Computed values

Crystal & System & Method & Remark & E_vac at the face with positive polarisation charge referenced to E_vac at the face with negative polarisation charge [eV] \\
\hline
slab model of the orthorhombic Pca21 HfO₂ (001) surface (free-standing, 6 cation layers) & polar axis [001], adsorbates: Cl⁻ (positive face) and H⁺ (negative face), 1 each per 26 Å² & LDA on r²SCAN+rVV10 geometries & not checked against measurements; sensitive to the arrangement of H & 0.35 \\
a free-standing (111) film of 5 cation layers cut from polar orthorhombic (Pca21) Hf0.5Zr0.5O2 & polar axis c, Hf and Zr in alternate planes, with 1 HF taken up on each face per 45 Å² cell & LDA on r²SCAN+rVV10 geometries & not checked against measurements; sensitive to the arrangement of H & -1.37 \\
slab model of the orthorhombic Pca21 ZrO₂ (011) surface (free-standing, 8 cation layers) & in-plane lattice biaxially strained by +1.5%, c is the polar axis, negative face decorated with H⁺ and positive face with OH⁻, each at 1 per 39 Å² & r²SCAN on r²SCAN+rVV10 geometries & not checked against measurements; sensitive to the arrangement of H & 1.41 \\